DFT results

At the transition-state theory on optB88-vdW//r²SCAN+rVV10 (no better than guessing on published processes) level, the initial uptake of bis(cyclopentadienyl)ruthenium after the inhibitor bis(dimethylamino)dimethylsilane (100 Pa; a layer with a one-molecule gap in each cell wherever it stays) on bare TiN(100) versus amorphous SiO2 with 4.1 OH per nm² (precursor at 10 Pa) (remark: r2SCAN+rVV10 missed its lab check on sticking probabilities; first steps on ideal surfaces, not a film's selectivity; one patch of a glass that a learned potential made; the limits are for a further step that takes 1 s or no time; the slab has a lower form; this approach missed its lab check on selectivity; uptake on SiO2 may be too high; uptake on TiN(100) is rough) shows a lower bound on log₁₀(r_TiN(100)/r_SiO2) at 350 °C of 6.9 and an upper limit of the common logarithm of the ratio of the uptake rate on the (100) surface of TiN to that on SiO2 at 350 °C of 9.9.